Simulation summary

| formula | symmetry | system | theory | remark | result | experimental value |
|---|---|---|---|---|---|---|
| rock-salt AgBr | Fm-3m | - | r²SCAN | - | length of lattice vector a 5.783 Å | a = 5.77 Å (sodium chloride structure, 298 K) |
| IrPdCoNiSi2 | Pmm2 | - | GGA-PBEsol | - | S-wave velocity of the polycrystalline material 2.724 km/s; elastic Debye temperature θD 396.1 K | - |
| Zr2TiGaC | Cmcm | - | HISS | - | density of electronic states g(E) within roughly 0.4 eV on either side of the Fermi level 0.500 states/eV per atom; mixing enthalpy with respect to Cmcm Ti3GaC and Cmcm Zr3GaC 61.05 meV atom⁻¹ | - |
| B4PAs2Sb (11-20) surface | R3m | 3.4 Å thick layer | DFT-LDA | doubtful: it includes the strain energy of another functional's geometry | surface energy per unit area 1.2 J/m2 | - |
| Hf2IrPd | - | slab cut parallel to the (001) plane, roughly 9 angstroms thick, using the ordered phase's crystallographic axes, outermost iridium atoms replaced by rhodium | HSE | - | density of electronic states g(E) within roughly 0.2 eV on either side of the Fermi level 0.535 states/eV per atom | - |
| CaLaSi2 (001) surface | Cmcm | 6.6 Å thick layer | GAM | - | calculated bandgap 0.0 eV | - |
| Y2TaNbSi2 | P-4m2 | neutral Y vacancy, 24-atom cell | HSE12 | - | density of electronic states g(E) within roughly 0.4 eV on either side of the Fermi level 0.400 states/eV per atom | - |
| CaIr2RhAl4 (10-10) surface | R-3m | 4.9 Å thick layer | DFT-LDA | - | E_vac − EF 3.6 eV | - |
| FrK2AgAu2Bi2 | C2/m | - | GAM | - | bulk modulus K 14 GPa | - |
| Zn7SSe6 | Imm2 | - | HSE | - | calculated largest energy gap near the Fermi level 2.484 eV; calculated HOMO-LUMO energy gap ΔEHL 2.484 eV | - |
| ScIr2NiB | P4/mmm | neutral antisite boron on the nickel sublattice (B_{Ni}), 30-atom supercell, referenced to the pure elements | r²SCAN | - | formation energy E_f 0.3 eV | - |
| ordered In0.8Ga0.2As | I-4 | - | HSE | doubtful: it includes the strain energy of another functional's geometry | enthalpy of formation -0.4 eV per atom | - |
| ordered Cd0.6Hg0.4Se0.4Te0.6 | Cm | substitutional indium impurity at the cadmium site (In_{Cd}) (next to 4 Te), 1 in every 9 substituted | HSE | doubtful | calculated largest energy gap near the Fermi level 0.526 eV | - |
| RbCl | R3m | Se substituting for Cl (site 2 of 2), 1 in 14 | r2SCAN+D4 | - | calculated largest energy gap near the Fermi level 3.034 eV; calculated HOMO-LUMO energy gap ΔEHL 0.916 eV | undoped RbCl (NaCl type, Fm-3m): band gap 8.2 eV |
| ordered Ga0.8Al0.2As0.6Sb0.4 (11-20) surface | R3m | 8.3 Å thick layer | revTPSS | doubtful: it includes the strain energy of another functional's geometry | surface energy per unit area 0.5 J/m2 | - |
| FeNi2 (001) surface | Cmcm | 7.0 Å thick layer | EAM (force field) | - | surface energy per unit area 1.8 J/m2 | - |
| CdAt2 | R-3m | 2D sheet, 2 monolayers | LAK | - | ionisation energy 5.9 eV | - |
| SrZrO3 | Pnma | Rb substituting for Sr, 1 in 8 | r²SCAN | - | substitutional energy 5.3 eV | - |
| La2YLuO6 | P2_1/c | neutral antisite lutetium on the yttrium sublattice (Lu_{Y}), 40-atom supercell | HSE | - | calculated largest energy gap near the Fermi level 6.360 eV; calculated HOMO-LUMO energy gap ΔEHL 6.360 eV | - |
| GaMoO4F (100) surface | P4/nmm | 13.6 Å thick layer | HSE | - | ionisation energy 9.2 eV | - |
| SrSnS2 (010) surface | Cm | 8.8 Å thick layer | r²SCAN | - | conduction band minimum below the vacuum level 2.6 eV | - |
| Hf2ZrC2N | Cm | - | r²SCAN | - | density ρ 10.89 g/cm3; average nearest-neighbor distance 2.281 Å; length of lattice vector a 16.99 Å; b-axis lattice constant 3.268 Å; length of lattice vector c 5.664 Å; angle β between the conventional lattice vectors a and c 109.5 deg | - |
| Hf2GaN | R3m | (11-20) surface, 7.9 Å film | r2SCAN+D3(BJ)-ATM | - | calculated bandgap 0.0 eV | - |
| Ti3Rh4In | C2/m | - | HSE | - | calculated bandgap 0.0 eV | - |